Simulation summary

With ωB97M-V//ωB97X-D3(BJ), we obtain for the product complex for the gas-phase ligand-exchange reaction TaBr5 + AlI3 → TaBr4I + AlBrI2 (multiplicity = 1) (remark: not checked against measurements) an enthalpy at 298 K relative to the separated reactants of -87.3 kJ/mol.